Computed values

ZrCrB4 (Cmmm, orthorhombic) / r2SCAN / formation energy -0.7 eV per atom
SrNiZnGe2 (I-4m2, tetragonal) / r2SCAN / formation energy -0.4 eV per atom
NiPt6Ge (Fmmm) / r2SCAN / formation energy -0.1 eV per atom
MnSe2O5 (Pbcn, orthorhombic) / r2SCAN+U / formation energy -1.2 eV per atom
La2MgIr3Al4 (P-4m2) / r2SCAN / formation energy -0.7 eV per atom
Zr3NiRhCuAl3 (P-6, hexagonal) / r2SCAN / formation energy -0.7 eV per atom
CaNiIrSi2 (I-4m2, tetragonal) / r2SCAN / formation energy -0.8 eV per atom
Mg2(OH)3Cl (Pnma, orthorhombic) / r2SCAN / formation energy -2.0 eV per atom; vs measured: (Mg(OH)2)3MgCl2 (phase not stated): formation enthalpy = -3462.2 kJ/mol (298 K)
K2Li(SCN)3 (Pna21) / r2SCAN / formation energy -0.5 eV per atom
Ba3Cr2NbO9 (P-3m1, trigonal) / r2SCAN+U / formation energy -2.9 eV per atom
Y2V4Ga3C3 (C2/c, monoclinic) / r2SCAN / formation energy -0.6 eV per atom
Cs3CeCu2Br9 (P-3m1, trigonal) / r2SCAN+rVV10 / formation energy -1.6 eV per atom
Hf2Cu3Ga (Fmmm, orthorhombic) / r2SCAN / formation energy -0.3 eV per atom
Sr3Mg7Ag4 (C2/m, monoclinic) / r2SCAN / formation energy -0.2 eV per atom
Ba2IrPd3Sb4 (P-4m2, tetragonal) / r2SCAN / formation energy -0.8 eV per atom
K2Ba2US6 (C2/m, monoclinic) / r2SCAN+rVV10 / formation energy -1.8 eV per atom